| crystal | space group | system | method | calculated band gap [eV] |
|---|---|---|---|---|
| Fe5CoPt4 | Pmmm | (110) surface, 4.3 Å film | HSE06 | 0.0 |